Within PET-OMAD-S (machine-learned potential), Be2TeO [Cm] (remark: doubtful: the cell and its end members may not have kept one structure) is found to have an energy of mixing from BeO and BeTe in the P63mc structure of 314.9 meV/atom.